{"compound": "InP", "space_group": "F-43m", "system": "Frank partial at the edge of a vacancy-type faulted loop, 1/3⟨111⟩ partial dislocation, line along ⟨110⟩, fault in the (111) plane, core configuration of lowest energy found, periodic dipoles with 18 Å between cores", "method": "DFT-r2SCAN", "remark": "not checked against measurements; a split core, whose energy depends on the cell", "average dislocation core energy of the In-core and P-core dislocations, core cutoff radius b [eV/Å]": 0.613, "total energy per unit length of dislocation line, E_core + Eel + ESF, In/P core average [eV/Å]": 0.779}
{"compound": "BN", "space_group": "F-43m", "system": "90° Shockley partials, Burgers vector b = 1/6⟨112⟩, ξ = ⟨110⟩, glide on (111), lowest-energy core configuration among those tried, dipole supercell, d_core–core = 12 Å", "method": "DFT-r2SCAN", "remark": "not checked against measurements; a split core, whose energy depends on the cell", "average dislocation core energy of the B-core and N-core dislocations, core cutoff radius b [eV/Å]": 1.037, "total energy per unit length of dislocation line, E_core + Eel + ESF, B/N core average [eV/Å]": 2.147}
{"compound": "ZnTe", "space_group": "F-43m", "system": "full screw dislocation, 1/2⟨110⟩ dislocation, line along ⟨110⟩, most stable core structure found, dipole array with a core–core distance of 21 Å", "method": "DFT-r2SCAN", "remark": "not checked against measurements", "dislocation core energy per unit length (core radius rc = b) [eV/Å]": 0.279, "E/L (core + elastic) [eV/Å]": 0.520, "prelogarithmic energy factor [eV/Å]": 0.218, "excess volume per unit length of dislocation line [Å³/Å]": 2.9}
{"compound": "Ge", "space_group": "Fd-3m", "system": "full screw dislocation, 1/2⟨110⟩ dislocation, line along ⟨110⟩, most stable core structure found, dipole array with a core–core distance of 20 Å", "method": "DFT-r2SCAN", "remark": "not checked against measurements; the cell has little or no gap, so it may not be converged; a split core, whose energy depends on the cell; the lowest core is split in two, so its energy depends on the cell", "dislocation core energy per unit length (core radius rc = b) [eV/Å]": 0.295, "E/L (core + elastic) [eV/Å]": 0.740}